MnNi6AlH in F-43m by DFT (PBE) → maximum magnetic moment on an individual atom 3.23 μ_B, μ_0M_s 0.57 T, absolute spin polarisation at the Fermi level 26 %, lowest energy among non-FM spin configurations, referenced to FM 71 meV per magnetic atom
CrF6Hg3Se2 in P-3m1 by r2SCAN+U+rVV10 (remark: the magnetic order is undecided) → maximum magnetic moment on an individual atom 1.63 μ_B, μ_0M_s 0.11 T, lowest energy among non-FM spin configurations, referenced to FM 0.0 meV per magnetic atom